Simulation summary

1. Ni2Al3 (P-3m1), Nb on Ni's site: r²SCAN atomic magnetic moment of niobium 0 μB, defect relaxation volume 16.0 Å3, minimum Nb-Al distance 2.54 Å, minimum Nb-Ni distance 2.66 Å